DFT results

Compound	Space group	Theory	Result	measured
NbBeAlH$_8$	P$\bar{4}$2m, No. 111	r²SCAN	maximum local magnetic moment 0.47 μB; spontaneous magnetization 0.00 T; magnitude of the spin polarisation P at the Fermi energy 0.0 %; FM stabilisation energy against the most favourable competing order -81 meV per magnetic atom	-
IrSi$_3$BAs$_4$	P1, No. 1	LDA	magnetic moment per atom 0.00 μ_B/atom	-
Hg$_3$ICl	I4mm, No. 107	r²SCAN	high-frequency dielectric constant ε$_∞$ (r2SCAN) 5.93	-
ZnIn2S4	Imma	PBE	density 4.50 g/cm3; decomposition energy (negative if stable) 73 meV atom⁻¹; cohesive energy of the solid 3.14 eV/atom	ZnIn2S4 (layered hexagonal): density = 4.38 g/cm³